{"compound": "hexagonal V2AlC (0001) on a cubic BN (110) substrate", "method": "r²SCAN+rVV10", "smallest cross-interface atomic separation [angstrom]": 1.98, "interface dipole (ID) [eV]": -0.485}
{"compound": "orthorhombic YGe (111) on a cubic CaO (100) substrate", "method": "r²SCAN+rVV10", "smallest cross-interface atomic separation [angstrom]": 2.28, "interface dipole (ID) [eV]": 2.05}
{"compound": "fcc Co (111) on a cubic CaTe (100) substrate", "method": "r²SCAN+rVV10", "smallest cross-interface atomic separation [angstrom]": 2.67, "interface dipole (ID) [eV]": 1.74}
{"compound": "hexagonal Mg (10-11) on a rhombohedral LaCuO2 (01-12) substrate", "method": "r²SCAN+rVV10", "smallest cross-interface atomic separation [angstrom]": 2.00, "interface dipole (ID) [eV]": 1.48}
{"compound": "I4/mcm W2B(101) on R3m GeTe(11-20)", "method": "r²SCAN+rVV10", "smallest cross-interface atomic separation [angstrom]": 2.18, "interface dipole (ID) [eV]": -0.0849}
{"compound": "cubic LaMg (111) on a rhombohedral La4Ti3O12 (0001) substrate", "method": "r²SCAN+rVV10", "smallest cross-interface atomic separation [angstrom]": 2.04, "interface dipole (ID) [eV]": 1.51}
{"compound": "Pnma PtSi(011) on F-43m InP(110)", "method": "r²SCAN+rVV10", "smallest cross-interface atomic separation [angstrom]": 2.23, "interface dipole (ID) [eV]": 0.333}
{"compound": "CsCl-type ErMg (110) on a rhombohedral GeTe (11-20) substrate", "method": "r²SCAN+rVV10", "smallest cross-interface atomic separation [angstrom]": 2.68, "interface dipole (ID) [eV]": -0.777}
{"compound": "P-6m2 TaN(11-20) on P212121 ZnO2H2(001)", "method": "r²SCAN+rVV10", "smallest cross-interface atomic separation [angstrom]": 2.02, "interface dipole (ID) [eV]": 0.773}
{"compound": "P-3m1 Ni2In3(0001) on R-3m KNdTe2(0001)", "method": "r²SCAN+rVV10", "smallest cross-interface atomic separation [angstrom]": 3.33, "interface dipole (ID) [eV]": 3.31}
{"compound": "hexagonal Zr (10-10) on a wurtzite-stannite Cu2HgSiSe4 (110) substrate", "method": "r²SCAN+rVV10", "smallest cross-interface atomic separation [angstrom]": 2.61, "interface dipole (ID) [eV]": -0.319}
{"compound": "hexagonal PdTe (10-10) on a polar orthorhombic ZrO2 (110) substrate", "method": "r²SCAN+rVV10", "smallest cross-interface atomic separation [angstrom]": 2.02, "interface dipole (ID) [eV]": 1.03}
{"compound": "body-centered cubic Li (100) on a cubic CsPbF3 (100) substrate", "method": "r²SCAN+rVV10", "smallest cross-interface atomic separation [angstrom]": 1.80, "interface dipole (ID) [eV]": 0.158}
{"compound": "P6222 NbGe2(0001) on F-43m InAs(111)A", "method": "r²SCAN+rVV10", "smallest cross-interface atomic separation [angstrom]": 2.34, "interface dipole (ID) [eV]": -0.364}
{"compound": "D8m W5Si3 (110) on a mullite-type Bi2Al4O9 (010) substrate", "method": "r²SCAN+rVV10", "smallest cross-interface atomic separation [angstrom]": 1.75, "interface dipole (ID) [eV]": 0.608}
{"compound": "orthorhombic Li2PdO2 (001) on a cubic Si (100) substrate, coincidence cell 2", "method": "r²SCAN+rVV10", "smallest cross-interface atomic separation [angstrom]": 1.65}
{"compound": "hexagonal V2AlC (0001) on a monoclinic LaTaO4 (001) substrate", "method": "r²SCAN+rVV10", "smallest cross-interface atomic separation [angstrom]": 1.95, "interface dipole (ID) [eV]": 1.86}
{"compound": "rhombohedral LaAlO3 (01-12) on a tetragonal Sr3Ti2O7 (001) substrate", "method": "r²SCAN+rVV10", "smallest cross-interface atomic separation [angstrom]": 2.36}
{"compound": "hexagonal Ti (0001) on a tetragonal BaZrN2 (001) substrate, coincidence cell 2", "method": "r²SCAN+rVV10", "smallest cross-interface atomic separation [angstrom]": 1.97, "interface dipole (ID) [eV]": 4.08}
{"compound": "Fm-3m Rh(110) on Cmcm InBr(110)", "method": "r²SCAN+rVV10", "smallest cross-interface atomic separation [angstrom]": 2.57, "interface dipole (ID) [eV]": -0.125}
{"compound": "I-42d CuGaS2(110) on R-3m LaSb5O12(10-14)", "method": "r²SCAN+rVV10", "smallest cross-interface atomic separation [angstrom]": 1.77}
{"compound": "cubic YSe (100) on a trigonal Ce2N2Se (01-11) substrate", "method": "r²SCAN+rVV10", "smallest cross-interface atomic separation [angstrom]": 2.17, "interface dipole (ID) [eV]": -0.704}
{"compound": "orthorhombic Ir2Si (010) on a triclinic HfZrO4 (001) [baddeleyite (001)] substrate, coincidence cell 2", "method": "r²SCAN+rVV10", "smallest cross-interface atomic separation [angstrom]": 1.71, "interface dipole (ID) [eV]": 0.722}
{"compound": "P63/mmc Mo2GaC(0001) on P-3m1 CaZn2As2(0001)", "method": "r²SCAN+rVV10", "smallest cross-interface atomic separation [angstrom]": 2.56, "interface dipole (ID) [eV]": 0.855}